DFT results

NiCuIn4 (space group P4/mmm), (101) surface, 3.6 Å film / r2SCAN (remark: doubtful) / E$_{vac}$ − E$_{F}$: 4.10 eV
PdNi2B (space group Cmcm), (001) surface, 6.6 Å film / EV93 / E$_{vac}$ − E$_{F}$: 3.62 eV
Ag$_{3}$Zn$_{3}$Al (space group P6$_{3}$/m), (0001) surface plane, 8.9 Å thick layer / r2SCAN / E$_{vac}$ − E$_{F}$: 4.53 eV
OsAl, (110)-oriented film, ~11 Å thick, outermost Os replaced by Ir / PBEsol / E$_{vac}$ − E$_{F}$: 5.04 eV
La$_{2}$RhAs$_{2}$ (space group P6$_{3}$/mmc), (11-20) surface plane, 8.5 Å thick layer / r2SCAN+SOC / E$_{vac}$ − E$_{F}$: 3.59 eV
ScRu$_{2}$Bi (space group Fm-3m), (110) surface plane, 4.5 Å thick layer / r2SCAN / E$_{vac}$ − E$_{F}$: 3.46 eV
MgAgBi, (110)-oriented film, ~12 Å thick, outermost Ag replaced by Au / BEEF-vdW / E$_{vac}$ − E$_{F}$: 4.26 eV
BaAgSi (space group P6$_{3}$/mmc), (11-20) surface plane, 4.4 Å thick layer / MS0 / E$_{vac}$ − E$_{F}$: 2.78 eV
WPd$_{4}$ (space group I4/m), (001) surface plane, 9.6 Å thick layer / HSE06 / E$_{vac}$ − E$_{F}$: 4.87 eV
BaAu$_{2}$BiSb (space group P4/nmm), (100) surface plane, 4.9 Å thick layer / LDA / E$_{vac}$ − E$_{F}$: 3.31 eV
La$_{2}$Sc$_{3}$ (space group R-3m), (11-20) surface plane, 5.1 Å thick layer / r2SCAN / E$_{vac}$ − E$_{F}$: 2.89 eV
FePd$_{5}$, (010)-oriented film, ~11 Å thick, outermost Pd replaced by Pt / HSE03 / E$_{vac}$ − E$_{F}$: 5.37 eV